Calculated properties

C₇Ge (space group P4̄3m) / r2SCAN / transverse speed of sound in a polycrystal 8.509 km/s / elastic Debye temperature 1442 K